Ru(10-10) slab, initially bare, with H surface coverage of 17.4 atoms per square nanometre, simulation cell with a 0.92 nm² cross-section parallel to the surface; rev-vdW-DF2//r²SCAN+rVV10 (remark: r2SCAN+rVV10 missed its lab check on level shifts; r2SCAN+rVV10's magnetism here may be an artefact); WF 5.30 eV; change in work function from the unmodified surface 0.29 eV
tungsten carbide [P-6m2, #187], unsupported (0001) film with a thickness of 1.28 nm, made, 9 atomic planes, W termination on each side, ordered N adsorption on the top surface at 6.8 atoms nm⁻²; RPBE on rescaled r²SCAN geometries (remark: this method missed its lab check on elements' work functions); electron work function W, mean of the top and bottom sides 5.28 eV
adlayer of atomic Cu on Al/Cu-terminated η2-CuAl(001) (axes b < c < a), 1.23 nm² of surface per periodic cell; rev-vdW-DF2; eΦ at an adsorbate coverage of 0.8 per nm² 4.26 eV; average QTAIM (Bader) charge per adsorbate at 0.8 nm⁻² -0.80 e; eΦ at an adsorbate coverage of 8.1 per nm² 4.90 eV; average QTAIM (Bader) charge per adsorbate at 8.1 nm⁻² -0.54 e; eΦ at an adsorbate coverage of 20.3 per nm² 4.79 eV; average QTAIM (Bader) charge per adsorbate at 20.3 nm⁻² -0.21 e
Pd(111) slab, initially bare, with F surface coverage of 1.3 atoms per square nanometre, simulation cell with a 0.79 nm² cross-section parallel to the surface; rev-vdW-DF2//r²SCAN+rVV10 (remark: its electronic state is in doubt; r2SCAN+rVV10 missed its lab check on level shifts; r2SCAN+rVV10's magnetism here may be an artefact); WF 5.79 eV; change in work function from the unmodified surface 0.29 eV
CH adlayer/Al-terminated D0₂₃-ZrAl3(110), 1.47 nm² of surface per periodic cell; rev-vdW-DF2 (remark: lies above a mixture of thinner and denser layers in rev-vdW-DF2); eΦ at an adsorbate coverage of 2.0 per nm² 4.32 eV; average QTAIM (Bader) charge per adsorbate at 2.0 nm⁻² -1.87 e
initially bare Ag(111), after adsorbing 27.8 H per nm², 0.86 nm² cell; rev-vdW-DF2//r²SCAN+rVV10 (remark: a rebuilt layer, which a real surface needn't reach; r2SCAN+rVV10 missed its lab check on level shifts); WF 5.05 eV; change in work function from the unmodified surface 0.31 eV
ditantalum silicide [I4/mcm, #140], free-standing [100] NW (diameter 0.45 nm), 6 atoms per unit cell, composition Ta4Si2; PBEsol on rescaled r²SCAN geometries (remark: this method missed its lab check on elements' work functions); Φ 3.93 eV
phosphorus adatom layer on the aluminum-terminated Ni2Al3(10-11) surface, 1.21 nm² of surface per periodic cell; rev-vdW-DF2; eΦ at an adsorbate coverage of 0.8 per nm² 4.08 eV; average QTAIM (Bader) charge per adsorbate at 0.8 nm⁻² -2.04 e; eΦ at an adsorbate coverage of 2.5 per nm² 4.51 eV; average QTAIM (Bader) charge per adsorbate at 2.5 nm⁻² -2.02 e; eΦ at an adsorbate coverage of 4.1 per nm² 4.90 eV; average QTAIM (Bader) charge per adsorbate at 4.1 nm⁻² -1.99 e
Rh(111) slab, initially bare, with Br surface coverage of 1.3 atoms per square nanometre, simulation cell with a 0.75 nm² cross-section parallel to the surface; RPBE//r²SCAN+rVV10 (remark: its electronic state is in doubt; r2SCAN+rVV10 missed its lab check on level shifts; r2SCAN+rVV10's magnetism here may be an artefact); WF 4.80 eV; change in work function from the unmodified surface -0.18 eV
titanium [P63/mmc, #194], free-standing [2-1-10] NW (diameter 0.47 nm), 3 atoms per period; r²SCAN (remark: this method missed its lab check on elements' work functions; magnetic here, unlike the bulk, perhaps spuriously); Φ 3.66 eV
HCOO/Ir(100), 1.19 nm² of surface per periodic cell; rev-vdW-DF2; eΦ at an adsorbate coverage of 0.8 per nm² 5.36 eV; average QTAIM (Bader) charge per adsorbate at 0.8 nm⁻² -0.47 e; eΦ at an adsorbate coverage of 2.5 per nm² 4.67 eV; average QTAIM (Bader) charge per adsorbate at 2.5 nm⁻² -0.49 e; eΦ at an adsorbate coverage of 3.4 per nm² 4.40 eV; average QTAIM (Bader) charge per adsorbate at 3.4 nm⁻² -0.50 e
one Y atom on substrate-free graphene with a V6 hole (one C6 ring removed) and one F attached to each of its 6 rim atoms, adsorption site, 72-atom periodic sheet; r²SCAN+rVV10; work function of the atom-bearing side 3.56 eV
Al3 Ru2 [I4/mmm, #139], unsupported (101) film with a thickness of 1.86 nm, made, 31-atomic-layer slab with two Al-terminated surfaces, each cleaved 0.58 Å above the underlying Al layer; RPBE on rescaled r²SCAN geometries (remark: this method missed its lab check on elements' work functions); Φ 3.92 eV
O adsorbed on clean NiAl(110), coverage 26.0 nm⁻², simulation cell with a 0.92 nm² cross-section parallel to the surface; rev-vdW-DF2//r²SCAN+rVV10 (remark: a rebuilt layer, which a real surface needn't reach; its electronic state is in doubt; r2SCAN+rVV10 missed its lab check on level shifts); WF 6.13 eV; change in work function from the unmodified surface 1.25 eV
Al3 Cu2 [P-3m1, #164], unsupported (10-10) film with a thickness of 2.91 nm, made, atomic layers: 25, termination: Al on both faces; r²SCAN (remark: this method missed its lab check on elements' work functions); Φ 4.43 eV
titanium trialuminide [I4/mmm, #139], unsupported (101) film with a thickness of 1.13 nm, made, D0_22, 13-layer slab, both surfaces Al-terminated, cleavage plane 0.87 Å above the next Al plane; r²SCAN (remark: this method missed its lab check on elements' work functions); Φ 4.07 eV
hafnium mononitride [Fm-3m, #225], unsupported (100) film with a thickness of 0.23 nm, made, thickness of 1 atomic plane; RPBE on rescaled r²SCAN geometries (remark: this method missed its lab check on elements' work functions); Φ 3.76 eV